First-principles data

| compound | space group | method | result |
|---|---|---|---|
| PbAcO<sub>2</sub>F | P2<sub>1</sub>/m | r2SCAN shifted to the HSE06 gap | n(589 nm) at 20° from c 1.94; refractive index for 589 nm light polarised parallel to the b-axis 2.01; real part of the refractive index at 589 nm with the electric field 42° off the a axis 2.01 |
| Cs<sub>2</sub>Pu<sub>3</sub>RuO<sub>12</sub> | C2/m | r2SCAN shifted to the HSE06 gap | refractive index at 589 nm approximately along c* 2.64; refractive index for 589 nm light polarised parallel to the b-axis 2.90; real part of the refractive index at 589 nm with the electric field 6° off the a axis 2.95 |
| C<sub>2</sub>H<sub>5</sub>KN<sub>3</sub>O<sub>4</sub>PS | P-1 | r2SCAN+rVV10 shifted to the HSE06 gap | n(589 nm) at 48° from c 1.56; n(589 nm) at 34° from the b axis 1.72; real part of the refractive index at 589 nm with the electric field 39° off the a axis 1.80 |
| CrS<sub>2</sub> | R3m | r2SCAN+rVV10 shifted to the HSE06 gap | n<sub>⊥c</sub> (λ = 589 nm) 4.34; index of refraction for c-polarized light (589 nm) 3.52 |